First-principles data

| compound | space group | system | functional | remark | result |
|---|---|---|---|---|---|
| Cd5HgZn2S8 | P3m1 | - | DFT-r2SCAN | - | lowest q = 0 optical phonon frequency ν_opt (minus sign if imaginary) 18.51 cm^-1; directionally averaged lattice thermal conductivity κL at room temperature 2.573 W/(m·K); in-plane (⊥ c) lattice thermal conductivity at room temperature 3.096 W/(m·K); c-axis lattice thermal conductivity at room temperature 1.529 W/(m·K); lattice thermal conductivity (κxx + κyy + κzz)/3 at room temperature with one isotope per element 2.627 W/(m·K) |
| SnSe2 | R-3m | at 3 GPa | r2SCAN+rVV10 | - | lowest q = 0 optical phonon frequency ν_opt (minus sign if imaginary) 113.2 cm^-1 |
| AlB6N4P3 | R3m | - | DFT-PBEsol | - | lowest q = 0 optical phonon frequency ν_opt (minus sign if imaginary) 97.56 cm^-1 |
| FeAlF₅ | Immm | - | MACE-MPA-0 (machine-learned potential) | - | lowest q = 0 optical phonon frequency ν_opt (minus sign if imaginary) 69.74 cm^-1 |
| GaVO₄ | F-43m | in the AlVO₄ lattice | DFT-r2SCAN | - | lowest q = 0 optical phonon frequency ν_opt (minus sign if imaginary) -155.2 cm^-1 |
| CuAl₃As₂Te₂ | P-4m2 | in the CuGa₃As₂Te₂ lattice | BEEF-vdW | - | lowest q = 0 optical phonon frequency ν_opt (minus sign if imaginary) 50.30 cm^-1 |
| awaruite (Ni₃Fe) | - | -3% strain along [110], no Poisson relaxation | DFT-r2SCAN | - | lowest q = 0 optical phonon frequency ν_opt (minus sign if imaginary) 222.6 cm^-1 |
| A-La₂O₃ | - | - | DFT-PBEsol | - | lowest q = 0 optical phonon frequency ν_opt (minus sign if imaginary) 103.9 cm^-1; directionally averaged lattice thermal conductivity κL at room temperature 3.937 W/(m·K); in-plane (⊥ c) lattice thermal conductivity at room temperature 4.019 W/(m·K); c-axis lattice thermal conductivity at room temperature 3.773 W/(m·K); lattice thermal conductivity (κxx + κyy + κzz)/3 at room temperature with one isotope per element 3.938 W/(m·K) |
| Ni2SiO4 | Fd-3m | +3% biaxial strain in the (111) plane, other dimensions held | DFT-PBEsol | - | lowest q = 0 optical phonon frequency ν_opt (minus sign if imaginary) 141.5 cm^-1 |
| CrMn₂Ni | P4/mmm | uniaxial [100] strain of +1.5% | PET-OMat-S (machine-learned potential) | - | lowest q = 0 optical phonon frequency ν_opt (minus sign if imaginary) 162.3 cm^-1 |
| K₂TiTeO₆ | Fm-3m | - | DFT-PBEsol | - | lowest q = 0 optical phonon frequency ν_opt (minus sign if imaginary) 156.0 cm^-1; ε∞ (isotropic average) 5.450; onset energy of strong light absorption (abs. coeff. 10/μm) 2.829 eV; optical reflectance for 589 nm light 20.34 %; real part of the complex refractive index at 589 nm 2.643; k at 589 nm 0.003 |
| MgLa₃Y₂ | P4/mmm | uniaxial [110] strain of -0.75% | DFT-r2SCAN | doubtful: it relaxed to a cell whose proportions differ from the given one's by over 8% | lowest q = 0 optical phonon frequency ν_opt (minus sign if imaginary) 47.84 cm^-1 |
| W₃S₈O | Cmmm | at p = 4 GPa | DFT-HSE06 | - | lowest q = 0 optical phonon frequency ν_opt (minus sign if imaginary) -512.2 cm^-1 |
| AgSnSeF | P4/nmm | - | DFT-PBEsol | - | lowest q = 0 optical phonon frequency ν_opt (minus sign if imaginary) -61.40 cm^-1 |
| ordered Cd₀.₂₅Hg₀.₇₅S | R3m | at p = 0.5 GPa | Stillinger-Weber (force field) | - | lowest q = 0 optical phonon frequency ν_opt (minus sign if imaginary) 40.91 cm^-1 |
| ScRuNiAl | F-43m | - | DFT (LDA) | - | lowest q = 0 optical phonon frequency ν_opt (minus sign if imaginary) 196.2 cm^-1 |
| CaMgZn₂Al | I-4m2 | ε_biax = +1.5% in the (001) plane | DFT-PBEsol | - | lowest q = 0 optical phonon frequency ν_opt (minus sign if imaginary) 98.72 cm^-1 |
| Ti₂N | Cmcm | - | DFT-PBEsol | - | lowest q = 0 optical phonon frequency ν_opt (minus sign if imaginary) 182.9 cm^-1; λ 0.280; electronic mean free path at room temperature 8.755 nm |
| CsLiSO₄ | F-43m | - | DFT-PBEsol | - | lowest q = 0 optical phonon frequency ν_opt (minus sign if imaginary) 37.92 cm^-1 |
| AuPS₂ | Cm | uniaxial [001] strain of +0.8% | r2SCAN+D3(BJ) | - | lowest q = 0 optical phonon frequency ν_opt (minus sign if imaginary) 93.07 cm^-1 |
| SrMgPtGe2 | I-4m2 | +2.25% biaxial strain in the (001) plane | DFT-HSE06 | - | lowest q = 0 optical phonon frequency ν_opt (minus sign if imaginary) 61.81 cm^-1 |
| YNiAuZn | R3m | +1.5% biaxial strain in the (0001) plane | DFT-r2SCAN | - | lowest q = 0 optical phonon frequency ν_opt (minus sign if imaginary) 87.60 cm^-1 |
| CuAlCl₄ | I-4 | - | DFT (LDA) | - | lowest q = 0 optical phonon frequency ν_opt (minus sign if imaginary) 70.50 cm^-1 |
| La2Ag2O5 | C2/m | -4.5% biaxial strain in the (100) plane, other dimensions held | DFT-PBEsol | - | lowest q = 0 optical phonon frequency ν_opt (minus sign if imaginary) 55.25 cm^-1 |